DFT results

LiAlSiS4 (I-4) was studied in r²SCANh, where its net magnetic moment equals 0.0 μB per atom.

Within r2SCAN, Pd₂CdH₂ (I4/mmm) is found to have a net magnetic moment of 0.0 μB per atom.

Within r2SCAN, Pa3Mo3Ga8 (Immm) is found to have a net magnetic moment of 0.0 μB per atom.

trirutile-type magnesium bismuthate was studied in r2SCAN, where its net magnetic moment equals 0.0 μB per atom.

Within HSE06, Ga₄AlSbP₄ (Cm) is found to have a net magnetic moment of 0.0 μB per atom.

alpha-NaTiO(PO₄) was studied in r2SCAN, where its net magnetic moment equals 0.0 μB per atom.

Within r2SCAN, gamma'-molybdenum monocarbide (P6₃/mmc) is found to have a net magnetic moment of 0.0 μB per atom.

Y₅In₂As (Amm2) was studied in r2SCAN, where its net magnetic moment equals 0.0 μB per atom.

Ba₂HfSbO₆ (R3m) was studied in r2SCAN, where its net magnetic moment equals 0.0 μB per atom.

Within r2SCAN, Zr₂CdC (P6₃/mmc) is found to have a net magnetic moment of 0.0 μB per atom.

Within HSE06, SnWO₄ (tin(II) tungstate) (Cc) is found to have a net magnetic moment of 0.0 μB per atom.

K₂InNbS₄ (I4̄2m) was studied in r²SCAN+rVV10, where its net magnetic moment equals 0.0 μB per atom.

BaInPbH (R3m) was studied in r²SCAN+rVV10, where its net magnetic moment equals 0.0 μB per atom.

Within r2SCAN, ZrSnO3 (R3m) is found to have a net magnetic moment of 0.0 μB per atom.

Sc2CoCu (Fm-3m) was studied in r²SCAN+rVV10, where its net magnetic moment equals 0.0 μB per atom.

Within r2SCAN, K₂CdSiS₄ (I4̄) is found to have a net magnetic moment of 0.0 μB per atom.

AgGaS₂ (silver gallium disulfide) (C222) was studied in r2SCAN, where its net magnetic moment equals 0.0 μB per atom.

Within r2SCAN, KTcO3 (Pm-3m) is found to have a net magnetic moment of 0.0 μB per atom.

Within r²SCAN+rVV10, LuHBr (R3̄m) is found to have a net magnetic moment of 0.0 μB per atom.

ordered SnSe₀.₅S₀.₅ (R3m) was studied in r2SCAN, where its net magnetic moment equals 0.0 μB per atom.

Within r2SCAN, ScReB₄ (Cmmm) is found to have a net magnetic moment of 0.0 μB per atom.

Within r2SCAN, Hf₂ZrSnN (Cmcm) is found to have a net magnetic moment of 0.0 μB per atom.

Within r2SCAN, Ag₃O₄ (trisilver tetroxide) (P2₁/c) (remark: the magnetic order is undecided) is found to have a net magnetic moment of 0.1 μB per atom.

Within r2SCAN, Sr₃OI₃Cl (P1̄) is found to have a net magnetic moment of 0.0 μB per atom.